Calculated properties

Task: estimate the r2SCAN result for V3Zn3N in Fd-3m.
Answer: V 3d partial density of states at the Fermi level per eV per V atom 1.29, Zn 3d partial density of states at the Fermi level per eV per Zn atom 0.018 and N 2p partial density of states at the Fermi level per eV per N atom 0.084

Q: What does r2SCAN give for Sr<sub>2</sub>Rh<sub>3</sub>Ir in R-3m, no. 166?
A: The abs(m<sub>spin</sub>) on Rh (SOC) is 0.12 μB, the abs(m<sub>spin</sub>) on Ir (SOC) is 0.24 μB and the total spin moment (SOC included) is 0.56 μB per formula unit.

Q: What does r2SCAN give for Pd<sub>2</sub>Cu<sub>2</sub>Zn<sub>3</sub> in C2/m, no. 12?
A: The stiffness coefficient c<sub>44</sub> is 58.0 GPa, the stiffness coefficient c<sub>55</sub> is 36.6 GPa, the stiffness coefficient c<sub>66</sub> is 80.8 GPa, the stiffness coefficient c<sub>15</sub> is -43.7 GPa, the stiffness coefficient c<sub>25</sub> is 22.2 GPa and the stiffness coefficient c<sub>35</sub> is 16.8 GPa.

Task: estimate the r2SCAN result for Sc<sub>3</sub>Ni<sub>7</sub>B<sub>2</sub> in P6<sub>3</sub>/mmc, no. 194.
Answer: scandium 3d occupation number per atom 1.9, barycentre of the filled part of the Sc 3d band referenced to the Fermi energy -2.44 eV, nickel 3d occupation number per atom 8.8, barycentre of the filled part of the Ni 3d band referenced to the Fermi energy -2.51 eV, boron 2p occupation number per atom 2.8 and barycentre of the filled part of the B 2p band referenced to the Fermi energy -4.66 eV

Q: What does r2SCAN give for Na<sub>5</sub>Co<sub>2</sub>S<sub>4</sub>Br in I4mm, no. 107?
A: The effective mass of conduction electrons within the a–b plane is 21 m_e and the electron effective mass along c is 5.7 m_e.

Q: What does r2SCAN give for Pd<sub>3</sub>Ag in Pmm2, no. 25?
A: The unscreened plasma energy of the conduction electrons is 5.02 eV, the smallest principal value of unscreened ħω_p is 3.65 eV, the lowest plasmon frequency is 7.53 eV, the LSPR quality factor −ε′/ε″ (λ = 633 nm) is 0.51, the fraction of incident sunlight absorbed by an opaque specimen is 32 % and the daylight transmission at 10 nm thickness is 26 %.

Task: estimate the r2SCAN result for Mn<sub>3</sub>P<sub>4</sub> in C2/m, no. 12.
Answer: net magnetic moment μ 0.00 μ_B/atom

Q: What does r2SCAN give for Pt5Sb in Cmmm?
A: The stiffness coefficient c<sub>44</sub> is 24.3 GPa, the stiffness coefficient c<sub>55</sub> is 50.6 GPa and the stiffness coefficient c<sub>66</sub> is 73.3 GPa.

Q: What does r2SCAN give for MoCr4Al in F-43m?
A: The L* value is 84, the CIELAB a* is -3, the CIELAB b* (+ yellow, − blue) is 0.00 and the CIELAB chroma is 3.

Q: What does r2SCAN+rVV10 give for Rb2PbCdCl6 in Fm-3m?
A: The rubidium 4p occupation number per atom is 6.0, the DOS-weighted average of E − E<sub>VBM</sub> over occupied Rb 4p states is -10.12 eV, the lead 6s occupation number per atom is 2.0, the DOS-weighted average of E − E<sub>VBM</sub> over occupied Pb 6s states is -6.07 eV, the lead 6p occupation number per atom is 1.3 and the cadmium 4d occupation number per atom is 10.

Q: What does r2SCAN+rVV10 give for Na<sub>2</sub>InNpSe<sub>4</sub> in P2/m, no. 10?
A: The magnetic polarization J is 0.23 T and the Fermi-level spin polarization is 58 %.

Task: estimate the r2SCAN result for BaPt<sub>2</sub>Sn in Pmmn, no. 59.
Answer: mean atomic volume 25.9 Å^3/atom

Task: estimate the r2SCAN+U result for CoP2O6 in C2/c.
Answer: bulk modulus B 88 GPa

Q: What does r2SCAN+rVV10 give for Rb<sub>2</sub>RhBr<sub>2</sub>Cl<sub>4</sub> in I4/mmm, no. 139?
A: The unscreened plasma energy of the conduction electrons is 1.33 eV, the smallest principal value of unscreened ħω_p is 1.22 eV, the lowest plasmon frequency is 14.72 eV, the fraction of incident sunlight absorbed by an opaque specimen is 86 %, the daylight transmission at 10 nm thickness is 90 % and the width of the photon-energy range with hyperbolic dispersion is 0.00 eV.

Task: estimate the r2SCAN+rVV10 result for Bi<sub>2</sub>OSF<sub>2</sub> in Pmc2<sub>1</sub>, no. 26.
Answer: sulfur 3p occupation number per atom 4.6, DOS-weighted average of E − E<sub>VBM</sub> over occupied S 3p states -1.80 eV, fluorine 2p occupation number per atom 5.6 and DOS-weighted average of E − E<sub>VBM</sub> over occupied F 2p states -3.61 eV

Task: estimate the r2SCAN result for Cu<sub>4</sub>Zr<sub>7</sub>S<sub>16</sub> in R3m, no. 160.
Answer: calculated energy gap 0.46 eV

Task: estimate the r2SCAN result for MgAu<sub>2</sub>Zn<sub>2</sub>Ga<sub>2</sub> in C2/m, no. 12.
Answer: mean atomic volume 17.2 Å^3/atom

Task: estimate the r2SCAN with spin–orbit coupling result for Pb2HgCrO6 in P-1.
Answer: E<sub>g</sub> (r2SCAN+SOC) 2.01 eV

Q: What does r2SCAN+U give for Ni<sub>3</sub>PtO<sub>2</sub>(BO<sub>3</sub>)<sub>2</sub> in C2/m, no. 12?
A: The largest spin magnetic moment in an atom-centered sphere is 1.71 μB.

Task: estimate the r2SCAN result for Pt<sub>3</sub>In<sub>2</sub>Si in Cmcm, no. 63.
Answer: unscreened plasma energy of the conduction electrons 5.38 eV, smallest principal value of unscreened ħω_p 4.48 eV, lowest plasmon frequency 12.57 eV, LSPR quality factor −ε′/ε″ (λ = 633 nm) 0.25, fraction of incident sunlight absorbed by an opaque specimen 38 % and daylight transmission at 10 nm thickness 31 %

Q: What does r2SCAN+U give for BaMn3Cr4O12 in Im-3?
A: The magnetic polarization J is 1.31 T and the Fermi-level spin polarization is 100 %.

Task: estimate the r2SCAN result for Ba3Rh7Zn2 in R-3m.
Answer: bulk modulus B 111 GPa

Task: estimate the r2SCAN result for MnScGaS<sub>4</sub> in Pnma, no. 62.
Answer: sulfur 3p occupation number per atom 4.8 and DOS-weighted average of E − E<sub>VBM</sub> over occupied S 3p states -3.10 eV

Q: What does r2SCAN+rVV10 give for PdBiSb in F-43m?
A: The d<sub>NN</sub>(Pd–Bi) is 2.89 Å and the d<sub>NN</sub>(Pd–Sb) is 2.89 Å.